Calculations on 4H-BaMnO3 (P63/mmc) with r2SCAN yield an E_f of -2.61 eV/atom.
Calculations on CuSn8Ge15O48 (P1) with r2SCAN yield an E_f of -1.67 eV/atom.
Calculations on Ba7Fe7F34 (C2/m) with r2SCAN yield an E_f of -3.34 eV/atom.
Calculations on Lu2Ru2O7 (Fd-3m, cubic) with r2SCAN+U yield an E_f of -2.43 eV/atom.
With r2SCAN+rVV10, we obtain for Zr2BS MAX phase an E_f of -1.41 eV/atom.
Calculations on AuZn7Ge8As12P4 (P1) with r2SCAN yield an E_f of -0.20 eV/atom.
Calculations on Ba10Bi4O3 (I4/mmm, tetragonal) with r2SCAN+rVV10 yield an E_f of -1.74 eV/atom.
Calculations on CaV2O6 (C2/m, monoclinic) with HSE06 yield an E_f of -2.69 eV/atom. In the lab, it shows a formation enthalpy of -2335.5 kJ/mol (298 K).
Calculations on ZrCu4Ag (F-43m, cubic) with r2SCAN+rVV10 yield an E_f of -0.16 eV/atom.
Calculations on YIn15Te8Se16 (Cm, monoclinic) with HSEsol yield an E_f of -0.62 eV/atom.
Calculations on Ga5As3Te3 (Pmm2, orthorhombic) with r2SCAN yield an E_f of -0.41 eV/atom.
With r2SCAN, we obtain for K3PS4 (Pnma, orthorhombic) an E_f of -1.19 eV/atom.
Calculations on Ag8Cd15Al8RhO32 (I-4, tetragonal) with r2SCAN yield an E_f of -1.58 eV/atom.
Calculations on Pb3GeTe4 (P4/mmm, tetragonal) with r2SCAN+rVV10 yield an E_f of -0.33 eV/atom.
With r2SCAN, we obtain for ZrRhCu2 (Pmmn, orthorhombic) an E_f of -0.44 eV/atom.
With r2SCAN+rVV10, we obtain for orthorhombic BaF2 (Pnma, orthorhombic) an E_f of -4.22 eV/atom. When BaF2 (Fm-3m) is measured, the formation enthalpy is -1207.1 kJ/mol (298 K).
Calculations on ilmenite-type LiNbO3 (R-3) with r2SCAN yield an E_f of -2.77 eV/atom. Measurements on LiNbO3 (R3c) find a formation enthalpy of -1338 kJ/mol.
With HSE06, we obtain for RaTi2O5 (Pnma, orthorhombic) an E_f of -3.20 eV/atom.
With r2SCAN+rVV10, we obtain for Nb2NiSe4 (P-3m1, trigonal) an E_f of -0.83 eV/atom.
Calculations on Fe6Ga2Al (P-3m1, trigonal) with r2SCAN yield an E_f of -0.08 eV/atom.
With r2SCAN, we obtain for Ti3MnCo4 (R-3m, rhombohedral) an E_f of -0.41 eV/atom.
With r2SCAN+rVV10, we obtain for Ag3Ge5P6 (I-43m, cubic) an E_f of -0.05 eV/atom.
Calculations on Ce5Sb4As (I4/mmm, tetragonal) with r2SCAN+rVV10 yield an E_f of -1.41 eV/atom.
Calculations on chalcopyrite ZnSiAs2 with r2SCAN+rVV10 yield an E_f of -0.27 eV/atom. In experiments on it, the formation enthalpy is -92.9 kJ/mol.
With r2SCAN, we obtain for Sb (Fm-3m, cubic) (non-spin-polarized) an E_f of 0.47 eV/atom. In the lab, Sb (amorphous, IV explosive) shows a formation enthalpy of 2.54 kcal/mol (298 K).
With r2SCAN, we obtain for Bi16Ti15RuO56 (P-1, triclinic) an E_f of -2.32 eV/atom.
Calculations on murdochite-type Ni6MnO8 with r2SCAN yield an E_f of -1.35 eV/atom.
Calculations on Ni2VAl (Fm-3m) with PBEsol yield an E_f of -0.39 eV/atom.
With HSE06, we obtain for Sr4SnN4 (P-1) an E_f of -0.50 eV/atom.
With PBEsol, we obtain for In5Bi (R32, rhombohedral) an E_f of 0.02 eV/atom.
Calculations on Lu2TiO5 (Cmcm, orthorhombic) with r2SCAN yield an E_f of -3.62 eV/atom.
With r2SCAN, we obtain for Co7Pt (P-6m2) an E_f of -0.02 eV/atom.